DFT results

dhcp Co (P63/mmc), (10-10)-oriented surface, 4.3 Å film; PBE; net magnetic moment μ 1.75 μB per atom
tetragonal YScInN3 (I4mm), (110)-oriented surface, 7.1 Å film; PBE; average nearest-neighbor distance ⟨dNN⟩ 2.253 Å; height difference between the highest and lowest nuclei in the film 4.815 Å; minimum atomic pair distance r_min 2.162 Å
trigonal GaAl2N3 (P3m1), (11-20)-oriented surface, 9.4 Å film; PBEsol; IP 5.72 eV
tetragonal Zn3STe2 (I-4m2); LDA; ΔEf -0.54 eV per atom
cubic Cu2O (Pn-3m), (111)-oriented surface, 12.2 Å film; r2SCAN; calculated band gap 0.67 eV; vs experiment: bulk Cu2O (Pn-3m): band gap = 2.17 eV (yellow exciton series)
hexagonal TaNbC2 (P-6m2), neutral tantalum vacancy, 36-atom cell; PBEsol; mean radial displacement of the defect's first coordination shell (positive outward) 0.183 Å; greatest distance moved by any host atom 0.201 Å
monoclinic Sc3In2N5 (C2/m); PET-OMAD-S (machine-learned potential); bulk modulus B 184 GPa
orthorhombic Mo2AsP (Pmc21), (010)-oriented surface, 6.4 Å film; PET-OMat-S (machine-learned potential); surface energy σ 2.06 J m-2
orthorhombic PbAl2O4 (Ama2), germanium at the aluminum position, 1 in 12; WC (remark: doubtful: it includes the strain energy of another functional's geometry); substitution energy 5.36 eV
rhombohedral ScZnAlO4 (R3m); MACE-MPA-0 (machine-learned potential); bulk modulus B 149 GPa
PdZnAl (F-43m), (110) surface, 8.3 Å film; PBEsol; workfunction 4.11 eV
cubic Ga4SbAs3 (P-43m); PET-OMat-S (machine-learned potential); G_Hill 35.26 GPa; VRH Young's modulus 86.87 GPa; excess enthalpy over a mechanical mixture of F-43m GaSb and F-43m GaAs 22.62 meV per atom; Hill-averaged Poisson ratio 0.232; Vickers hardness (empirical model) 5.325 GPa; longitudinal sound velocity vl (polycrystalline) 4.441 km s⁻¹
triclinic NaLi7HfO6 (P1); PBEsol; mean atomic volume 9.4 Å^3/atom
tetragonal PbWO4, (001)-oriented surface, 12.2 Å film; HSE06@PBE; IP 8.22 eV
rhombohedral Li3InGa (R3m); RPBE; ΔEf -0.29 eV per atom
orthorhombic GeSc2Se2Te2 (Imm2), (100)-oriented surface, 5.7 Å film; rVV10; IP 4.90 eV
β-SiC, (110)-oriented surface, 9.2 Å film, hydrogen-capped; r2SCAN; slab thickness between the outermost non-H nuclei 7.690 Å; minimum interatomic distance excluding H atoms 1.868 Å
orthorhombic CoWP (Pnma); PBE; mean atomic volume 12.2 Å^3/atom
orthorhombic ScTaB4 (Pmmm); r2SCAN; DOS near EF (about ±0.4 eV) 0.111 states/eV per atom
rhombohedral ScAlO3 (R32), indium at the scandium position, 1 in 8; PBEsol; substitution energy 5.01 eV
monoclinic SiGe (Cm), neutral germanium vacancy (site 5 of 6), 36-atom cell; PBEsol; calculated energy gap between occupied and unoccupied states 0.000 eV
BiSb3Se2S2Te2, two-dimensional crystal; r2SCAN; calculated band gap 1.15 eV
Al5InN6 (C2/m), (010) surface, 8.9 Å film; PET-OMat-S (machine-learned potential); surface energy σ 3.03 J m-2
trigonal Sn5Si (P-3m1), neutral copper interstitial, 36-atom cell, Sn-rich; PBEsol (remark: doubtful); energy of formation 0.92 eV